LaMnNiSi2 (I-4m2, #119); r2SCAN; zz component of the Si electric-field-gradient tensor in its principal axis system: 3.07 ×10²¹ V/m²; ηQ(Si): 0.85